First-principles data

PbFe2SnO6 [R3] by GGA-PBEsol -> volume 11.8 Å^3/atom
galena (PbS) [Fm-3m] by GGA-PBE -> bulk modulus 55 GPa; vs observed: bulk modulus 52.88 GPa (galena, 298 K)
Pt2Cu3Al3 [P-6m2] by SevenNet-l3i5 (machine-learned potential) -> frequency of the lowest Γ-point optical mode (negative values denote imaginary frequencies) -56.90 cm^-1
Zr2Rh4AlSb [R-3m], (0001) in-plane biaxial strain of -2% by r2SCAN meta-GGA -> density of states N(E) averaged over approximately EF ± 0.2 eV 0.333 states/eV per atom, strain energy per atom 11.29 meV per atom, average in-plane stress (tensile positive) -5.566 GPa
TaMoSe3Te [P3m1] by PBE+D3(BJ) -> calculated density 8.276 g/cm3, nearest-neighbor distance averaged over all atoms 2.592 angstrom, unit-cell parameter a 3.405 angstrom, unit cell dimension c 12.82 angstrom, avg. NN distance at the Ta site (6 neighbors) 2.591 angstrom
InLiO [C2/m] by DFT-LDA (remark: doubtful: it includes the strain energy of another functional's geometry) -> formation energy per atom -1.24 eV atom⁻¹
ordered MoS0.5Se1.5 [P-6m2] by HSEsol -> computed lowest direct band-gap energy E_dir 1.305 eV
ordered Sn0.5Ge0.5 [Imm2], uniaxial strain ∥ [010]: +2% by MACE-MPA-0 (machine-learned potential) -> strain energy per atom 1.542 meV per atom, applied uniaxial stress (σ > 0 for tension) 0.831 GPa